We ran rev-vdW-DF2//r2SCAN+rVV10 on the reaction [C2H3O2]* + Ru(dmpd)2 → dmpd* + [C2H3O2]Ru(dmpd) (Ru(dmpd)2 = bis(2,4-dimethylpentadienyl)ruthenium) at a full inhibitor layer of acetic acid (bound by AcOH + OH* → C2H3O2* + H2O; 3.4 per nm²), less one molecule per cell, on amorphous SiO₂ with 4.1×10¹⁴ OH/cm² (supercell area of 1.45 nm²) (remark: not checked against measurements; one patch of a glass that a learned potential made; the slab has a lower form) and found that its energy of the separated products relative to the separated reactants is 1.59 eV. When In–N bond cleavage in In(OH)₂(H₂O)-NHIn(OH)₂(H₂O) (a cluster model of InN) by H₃PO₄ in aqueous solution (3 extra explicit H2O, [etchant] = 1 M, incoming ligand coordinates to the metal first) is calculated with ωB97M-V/SMD//B3LYP-D4 (remark: this method missed its lab check; the metal has fewer neighbors than in many solids, so may react far more easily than its film; the metal may hold too few waters; ωB97M-V's barriers on metals are below measured ones; forms with a further bridge, which can be much lower, were left out), the ΔG‡ component at 25 °C from the electronic energy in vacuum is 107.5 kJ/mol, the continuum solvation contribution to ΔG‡ at 25 °C is -16.7 kJ/mol, the ΔZPE term of the free-energy barrier ΔG‡ at 25 °C is -8.1 kJ/mol, the thermal enthalpy term ΔH‡_therm of the Gibbs energy of activation at 25 °C is -0.7 kJ/mol and the −TΔS‡ at 25 °C is 0.0 kJ/mol.